a VN (100) contact to single-layer SnO was studied in r2SCAN+rVV10, where its unrelaxed work of adhesion equals 0.533 J/m2, its height of the monolayer above the substrate surface equals 2.941 angstrom, its work function Φ of the contact equals 3.775 eV and its vacuum-level shift ΔE_vac upon sheet adsorption equals -0.166 eV.
Within r2SCAN meta-GGA, a film of TiSi on Si (100), with Bi segregated at the interface is found to have an interfacial energy σ of 1.68 J/m2.
a film of ScB12 on α-Ga2O3 (11-20) was studied in r2SCAN with HSE06 band edges (remark: this method failed its lab check), where its Φ_Bn equals -0.05 eV and its Φ_Bp equals 4.67 eV.
Within r2SCAN+rVV10, C2/c ZnSiO3 (110) covered by Fm-3m LiBr (110) is found to have a W_sep of 0.81 J/m2, a shortest nearest-neighbour distance across the interface of 1.84 angstrom and a potential step due to the interface dipole of -0.74 eV.